Crystal & Space group & Theory & Remark & ΔE$_{mix}$ vs. R$\bar{3}$c TeO$_{3}$ and R$\bar{3}$c WO$_{3}$ [meV per atom] \\
\hline
W$_{3}$TeO$_{12}$ & R$\bar{3}$ & HSE06 hybrid DFT & doubtful: it includes the strain energy of another functional's geometry & -2.316 \\